DFT results

Task: estimate the GGA-PBEsol result for Lu2Pd3ZnSi4 in P-4m2.
Answer: min. optical phonon freq. at Γ (imag. as negative) 68.97 1/cm

Q: What does GGA-PBEsol give for NbRu<sub>5</sub>C<sub>4</sub> in P4/mmm?
A: The min. optical phonon freq. at Γ (imag. as negative) is -172.8 1/cm.